crystal & theory & zero-point renormalization of the band gap at fixed lattice parameters (r2SCAN phonons) [meV] & ΔE$_g$(300 K) at fixed lattice parameters with r2SCAN phonons [meV] \\
\hline
chalcopyrite silver aluminum telluride & r2SCAN's harmonic phonons & -41 & -87 \\